{"compound": "Ag₁₆InGa₁₅Se₂₄S₈", "space_group": "P1", "method": "hybrid DFT (HSE06)", "theoretical electronic band gap Eg with SOC included [eV]": 1.52, "ρ [g cm⁻³]": 5.35, "E_hull (compound itself excluded from the hull) [meV atom⁻¹]": 4}
{"compound": "RaSr₃Ti₄O₁₂", "space_group": "I4mm", "method": "hybrid DFT (HSE06)", "theoretical electronic band gap Eg with SOC included [eV]": 3.35}
{"compound": "Al₈C₃₂AsN₁₅H₃₂Br₂₄", "space_group": "P1", "method": "hybrid DFT (HSE06)", "theoretical electronic band gap Eg with SOC included [eV]": 3.18}
{"compound": "Lu31YO32(O2)16", "space_group": "Cm", "method": "hybrid DFT (HSE06)", "theoretical electronic band gap Eg with SOC included [eV]": 5.89}
{"compound": "LiSr₁₂Cu₁₁Sc₁₂Se₃₆", "space_group": "Imm2", "method": "hybrid DFT (HSE06)", "theoretical electronic band gap Eg with SOC included [eV]": 1.49}
{"compound": "Sr8Pt7ZrTe8O48", "space_group": "P312", "method": "r2SCANh", "theoretical electronic band gap Eg with SOC included [eV]": 3.61, "ρ [g cm⁻³]": 6.42, "E_hull (compound itself excluded from the hull) [meV atom⁻¹]": 1}
{"compound": "BiMg₃₂Nb₁₅O₇₂", "space_group": "P3", "method": "hybrid DFT (HSE06)", "theoretical electronic band gap Eg with SOC included [eV]": 4.23}
{"compound": "In₁₂PaSb₃O₂₈", "space_group": "C2/m", "method": "hybrid DFT (HSE06)", "theoretical electronic band gap Eg with SOC included [eV]": 2.17, "ρ [g cm⁻³]": 7.39, "E_hull (compound itself excluded from the hull) [meV atom⁻¹]": 117}
{"compound": "CaTe₂O₅", "space_group": "P2₁/c", "system": "gap: HSE06, wavelength: 589, thickness: 500", "method": "HSE06 (with r2SCAN's spin-orbit coupling added)", "theoretical electronic band gap Eg with SOC included [eV]": 4.59, "theoretical Eg^dir − Eg (with SOC) [eV]": 0.10}
{"compound": "LuY₇Ta₂₄N₄₈", "space_group": "Cm", "method": "r2SCANh", "theoretical electronic band gap Eg with SOC included [eV]": 1.38, "ρ [g cm⁻³]": 10.70, "E_hull (compound itself excluded from the hull) [meV atom⁻¹]": 58}
{"compound": "Cs₈LaSm₇Ge₈Se₃₂", "space_group": "P1", "method": "HSEsol", "remark": "4f levels left out", "theoretical electronic band gap Eg with SOC included [eV]": 2.47}
{"compound": "Ba8Ca7La8Bi8ZnO48", "space_group": "C2/m", "method": "hybrid DFT (HSE06)", "theoretical electronic band gap Eg with SOC included [eV]": 3.64, "ρ [g cm⁻³]": 6.83, "E_hull (compound itself excluded from the hull) [meV atom⁻¹]": 22}
{"compound": "Ba₁₆HfZr₃Ti₁₂O₄₈", "space_group": "I4mm", "method": "hybrid DFT (HSE06)", "theoretical electronic band gap Eg with SOC included [eV]": 3.59, "ρ [g cm⁻³]": 6.26, "E_hull (compound itself excluded from the hull) [meV atom⁻¹]": 7}
{"compound": "Pb₁₅TiO₁₇", "space_group": "Pmm2", "method": "hybrid DFT (HSE06)", "theoretical electronic band gap Eg with SOC included [eV]": 1.88}
{"compound": "Tl₈Ti₈W₇O₃₄(SO₆)F₈", "space_group": "C2", "method": "r2SCANh", "theoretical electronic band gap Eg with SOC included [eV]": 3.79, "ρ [g cm⁻³]": 6.56, "E_hull (compound itself excluded from the hull) [meV atom⁻¹]": 81}
{"compound": "Ag₁₂Al₁₂TeSe₁₂S₁₁", "space_group": "P1", "method": "r2SCANh", "theoretical electronic band gap Eg with SOC included [eV]": 2.51, "ρ [g cm⁻³]": 4.55, "E_hull (compound itself excluded from the hull) [meV atom⁻¹]": 11}